{"formula": "ordered Cs0.5Rb0.5CoBr4", "sg": "P-1", "xc": "r2SCAN+U+rVV10", "DOS effective mass md* of the conduction band [m0]": 17, "effective density of states at the conduction band edge at room temperature [cm⁻³]": 1.8e+21, "gap to the next-higher conduction band in the same spin channel [eV]": 0.00, "effective mass of holes [m0]": 6.3, "valence band DOS mass [m0]": 6.9, "hole effective density of states (Nv) at room temperature [cm⁻³]": 4.5e+20}